DFT results

Formula; Space group; Case; Functional; Result
RuNiAl2; P4mm; -; rSCAN; density of states N(E) averaged over approximately EF ± 0.4 eV 0.415 states/eV per atom
AuCu3Sn4; C2/m; Cd substituting for Au, 1 in 4; DFT (PBE); density of states N(E) averaged over approximately EF ± 0.4 eV 0.351 states/eV per atom
BiSbRuFeO6; R3; -; SCAN; "density of states N(E) averaged over approximately EF ± 0.4 eV 0.553 states/eV per atom; spin polarization around the Fermi energy 12.58 %; largest local spin magnetic moment μ_spin 3.941 μB"
hafnium zirconium nitride HfZr2N3; #164; neutral interstitial N, 24-atom cell; DFT (PBE); density of states N(E) averaged over approximately EF ± 0.4 eV 0.258 states/eV per atom
cobalt ruthenium silicide CoRuSi4; #59; -; DFT-LDA; density of states N(E) averaged over approximately EF ± 0.4 eV 0.301 states/eV per atom
molybdenum nitride MoN; #194; -; vdW-DF; density of states N(E) averaged over approximately EF ± 0.4 eV 0.426 states/eV per atom
molybdenum vanadium silicide MoV4Si3; #140; -; DFT-LDA; density of states N(E) averaged over approximately EF ± 0.4 eV 0.707 states/eV per atom
Zr-Ga compound ZrGa3; #139; -; r2SCAN meta-GGA; density of states N(E) averaged over approximately EF ± 0.4 eV 0.271 states/eV per atom
TaNbAsP; Imm2; -; r2SCAN meta-GGA; density of states N(E) averaged over approximately EF ± 0.4 eV 0.193 states/eV per atom
NbWS4; P-6m2; P substituting for S (next to 3 Nb), 1 in 16; GFN1-xTB (tight binding); density of states N(E) averaged over approximately EF ± 0.4 eV 0.580 states/eV per atom
MnZnS2; P4/mmm; -; DFT (PBEsol); "density of states N(E) averaged over approximately EF ± 0.4 eV 0.338 states/eV per atom; spin polarization around the Fermi energy -14.23 %; largest local spin magnetic moment μ_spin 3.872 μB"
indium gallium telluride In3GaTe4; #2; Cd-for-In substitution (site 1 of 2), 1 in 12; DFT (PBEsol); density of states N(E) averaged over approximately EF ± 0.4 eV 0.387 states/eV per atom